Calculated properties

Hf3TaC4 in P4/mmm was studied in PBE, where its calculated band gap equals 0.00 eV.